Simulation summary

* Ca3Al2Si3O12 (space group Ia-3d), gap: HSE06, wavelength: 589, thickness: 500: r2SCAN+rVV10 with independent particles and HSE06's gap, at long wavelengths n(0) (IPA) 1.71, IPA birefringence Δn(0) in the static limit 0.000 [measured: refractive index 1.74 (grossular, polycrystal, at 589 nm)]